Calculated properties

[rev-vdW-DF2] splitting of surface-bound HCl into surface-bound Cl and H on (112)-oriented, Si-terminated tetragonal WSi2 predosed with fluorine to a surface density of 12.1 atoms/nm², 1.24 nm² surface supercell (remark: the layer has a lower arrangement that the search missed; the surface itself rearranges; the layer rearranges into a higher form than its reference, and a lower one may exist; the search may have missed a lower arrangement of the layer; may include a further rebuilding of the surface; the saddle is mainly another motion than the bond's breaking): d(Cl–H) at the transition state for the bond being cleaved = 1.31 angstrom, rigid-slab imaginary frequency at the first-order saddle point, given as a positive number = 69 cm-1, q_ads(TS), net Bader charge = 0.03 e, ΔE_ZPE‡ for the forward reaction = -0.01 eV
[HSE06+D3(BJ)//r2SCAN+rVV10] a 6-atom Zn cluster on bare β-Si3N4(0001), lowest form found, unreacted with the surface (remark: the same calculation in r2SCAN+rVV10 missed its lab check; the intact adatom is only metastable; the surface is metastable, as it has a lower form; the flat form isn't level): energy released per atom when isolated adatoms aggregate into the cluster (positive if exothermic) = 0.18 eV
[DFT (r2SCAN)] zinc-blende SiGe (F-43m), B_Si–O_i pair, an ordered alloy, charge -1, C1 but nearly Cs symmetry, local vibrational mode: the 2nd highest of 6, mainly a stretch of Ge-B (remark: the structure may be metastable in r2SCAN): fraction of the mode's kinetic energy localized on the defect's B atom = 0.91, squared amplitude of the normalized mass-weighted eigenvector on a Ge atom 1.81 Å from the defect O = 0.06, angular deviation from ⟨100⟩ of the motion of the boron atom in the defect = 25 °
[RPBE on r2SCAN+rVV10 geometries] metal-ferroelectric-metal stack of (001)-oriented P4mm BaTiO3 and Pt(001) electrodes at zero bias, BaO-terminated, 17 cation planes thick, fcc Pt electrodes lattice-matched to the film, sharp monodomain model, top interface's terminal cations fully replaced by Pb (remark: not checked against measurements; such voltages were far off in lab checks, mostly with the wrong sign): built-in bias from the top-minus-bottom electron barrier difference at zero electric displacement = -0.17 V
[HSE06 ΔSCF on r2SCAN+rVV10 geometries] clean m-HfO2(-111), surface Hf atom (bonded to 6 O and H; 1.4 Å below the adsorbate-free surface's top heavy atom; one of 3 alike) beside intact adsorbed Si2H6, adsorbed at a surface density of 0.76 × 10¹⁴ per cm² (remark: its lab check passed, but had no case like this; its calibration, in a metal, may not carry over; at best metastable, as a reacted form is lower; less sure for a transition metal in a compound): Hf 4f7/2 binding energy (referenced to the vacuum level of the adsorbate-free surface, calibrated to one measured line) = 21.56 eV
[DFT (r2SCAN)] amorphous In-Ga-Zn-O (In:Ga:Zn = 1:1:2), O atom (bonded to 2 Ga and 1 Zn; 2.03 Å from the defect) at an O vacancy with one H 3.1 Å away (charge -1; as H on metal; the missing O was bonded to 2 Ga and 1 Zn; the metals nearest to the vacant site are In at 1.8 Å, Zn at 2.1 Å, Ga at 2.7 Å, In at 3.0 Å and Ga at 3.1 Å) (remark: such values missed their lab check; a learned potential made the glass; it may ionize in a larger cell; metals trap two of the electrons, and in HSE06 such forms are almost never as stable as charge +1): NQCC C_Q for ¹⁷O = 4.01 MHz, asymmetry ηQ of the quadrupole coupling tensor = 0.62
[a mean-field microkinetic model on RPBE//rev-vdW-DF2 (worse than guessing on published processes)] atomic layer deposition (thermal) of nickel on Ni(111) from Ni(tmeda)Cl2 and then Si2H6, doses: 10 Pa for 2 s then 100 Pa for 10 s, with 5 s purges, tmeda: tetramethylethylenediamine (remark: this model missed its lab check; the model has no sink for the precursor's carbon, so any that stays limits growth; some by-products' volatility is assumed; the precursor may be bound too weakly, as this method favours another spin; self-limited growth, with solid C favoured): net growth per cycle (GPC) of Ni at 300 °C = 0.68 atoms/nm²
[ωB97M-V/SMD//B3LYP-D4] Zn-Se bond oxidation intermediate of Zn(OH)(H2O)2-SeH (cluster model of ZnSe) with Br2 in aqueous solution, 3 further explicit waters, etchant at 1 mol/L, multistep oxidation; at this point: with the bond whole and no new group other than water on the metal: Zn-Se Wiberg bond order (bond to the leaving group) = 0.27, IAO charge on the central Zn atom = 1.50 e, IAO charge q(Se) of the leaving atom = -0.06 e
[optB88-vdW//rev-vdW-DF2] splitting of Zn(C2H5)2* into Zn(C2H5)* and C2H5* on the (111) face of rhodium with preadsorbed zinc at 15.9 × 10¹⁴ cm⁻², 1.01 nm² surface supercell (remark: the same calculation in rev-vdW-DF2 missed its lab check on clean surfaces' barriers): activation energy from the adsorbed reactant = 0.22 eV, TS energy vs. gas-phase reactant = -0.35 eV
[DFT (r2SCAN)] Co (P63/mmc), in tension along [10-10], other stresses relaxed (remark: not checked against measurements; this functional wrongly puts hcp cobalt above fcc, which may make its peak early; in PBEsol an instability sets in before the peak): engineering strain corresponding to the ideal tensile strength = 22.5 %
[HISS] N on O's site near the interface of amorphous Al2O3 on amorphous InGaZn4O7, 2.2 Å into the amorphous InGaZn4O7 from interface 1, at a site bonded to 4 Zn (remark: one site in one model; a metastable level in HSE06; the same calculation in HSE06 missed its lab check): Et − Ev (+1/0), a-InGaZn4O7 = 1.14 eV
[HSE06 on r2SCAN geometries] amorphous form of In2O3, H atom (of a hydroxyl; nearest O at 0.967 and 2.26 Å; its O has In at 2.28 Å (which has 7 O), In at 2.35 Å (6 O), In at 2.58 Å (4 O)) at interstitial H (charge -1; as a hydroxyl; nearest metals In at 2.6 Å, In at 2.7 Å, In at 2.7 Å, In at 2.9 Å and In at 2.9 Å) (remark: such values missed their lab check, which had only other elements; a learned potential made the glass; metals trap two of the electrons, and in HSE06 such forms are almost never as stable as charge +1; includes a lasting rearrangement of the glass): C_Q(²H) = 0.303 MHz, asymmetry ηQ of the quadrupole coupling tensor = 0.03